According to LAK on r2SCAN geometries, an O atom (bonded to 2 In and 2 Zn; 2.96 Å from the defect) at interstitial H (charge -1; as a hydroxyl; nearest metals Ga at 2.6 Å, Ga at 2.7 Å, Zn at 2.8 Å, In at 2.9 Å and In at 3.0 Å) in low-density amorphous InGaZnO4 (5.53 g/cm³) (remark: such values missed their lab check; a learned potential made the glass; metals trap two of the electrons, and in HSE06 such forms are almost never as stable as charge +1; includes a lasting rearrangement of the glass) has a C_Q (e²qQ/h) of ¹⁷O of 2.27 MHz.